Computed values

Calculations on oxygen in place of carbon close to where SiO2 meets the polar surfaces of the 4H polytype of SiC (4.2 Å into the 4H-SiC from interface 1, the Si face, (0001), of 4H-SiC against SiO2) with r²SCAN (remark: one site in one model; shallow levels aren't counted) yield a stable charge with the Fermi level at the VBM of 4H-SiC of 2 e and a stable charge with the Fermi level at the CBM of 4H-SiC of 0.00 e.